Task: estimate the optB88-vdW result for In5N2P2Sb (space group R3m).
Answer: volume 24.0 Å³/atom

Q: What does HSE06 give for In3TaS4 (space group I-43m)?
A: The volume is 28.4 Å³/atom.